formula & space group & case & functional & remark & tellurium-125 principal hyperfine constant smallest in magnitude [MHz] & intermediate-magnitude principal value of the ¹²⁵Te hyperfine tensor [MHz] & largest-magnitude principal value of the ¹²⁵Te hyperfine tensor [MHz] \\
\hline
monoclinic ZrO2 & P21/c & substitutional tellurium on the oxygen site, charge +1, spin 1/2, on the O site with 3 Zr at a mean 2.09 Å, about C1 symmetry, nucleus: Te with 2 O at 2.40 to 2.64 Å and 4 Zr at 2.60 to 2.96 Å, part of the defect and with the most spin & HSE & this charge is never the stable one; the isotropic part lacks core polarization; in a test radical the isotropic part was over 25% off the all-electron value & 503 & 529 & -1585 \\